Simulation summary

HSE06 predicts that Li on Ga's site next to Mn on Ga's site in wurtzite GaN (space group P63mc) (charge +1, spin 1/2, about Cs symmetry, nucleus: Ga with 4 N at 1.92 to 2.00 Å, 3.17 Å from the atom with the most spin, mean of 2 alike) (remark: the ground state is unsure; may not be the lowest state of this charge; may be spin-contaminated) has a quadrupole coupling eQVzz/h of ⁶⁹Ga of 24.5 MHz, a field-gradient asymmetry η of 0.39, a net spin on the atom (in its Voronoi cell) of 0.010 electrons, a net s spin on the atom (in its PAW sphere) of 0.004 electrons and a net p spin on the atom (in its PAW sphere) of 0.007 electrons.
HSE06 predicts that Se_O in monoclinic gallium(III) oxide (charge +3, spin 1/2, on the O site with 3 Ga at a mean 1.91 Å, about C1 symmetry, nucleus: Ga with 5 O at 1.88 to 2.02 Å and 1 Se at 2.89 Å, 2.89 Å from the atom with the most spin) (remark: this charge is never the stable one) has a quadrupole coupling eQVzz/h of ⁶⁹Ga of 19.5 MHz, a field-gradient asymmetry η of 0.48, a net spin on the atom (in its Voronoi cell) of 0.004 electrons, a net s spin on the atom (in its PAW sphere) of -0.001 electrons, a net p spin on the atom (in its PAW sphere) of -0.001 electrons and a net d spin on the atom (in its PAW sphere) of 0.001 electrons.